Calculated properties

An O atom (bonded to 2 In and 1 Ga; 3.87 Å from the defect) at interstitial H (charge +1; as a hydroxyl; nearest metals Ga at 2.4 Å, In at 2.6 Å, Ga at 2.7 Å, In at 2.7 Å and Ga at 2.8 Å) in amorphous InGaO_x (In/Ga = 2/1) was studied in LAK on r2SCAN geometries (remark: such values missed their lab check; a learned potential made the glass), where its quadrupole coupling C_Q of ¹⁷O equals 5.22 MHz.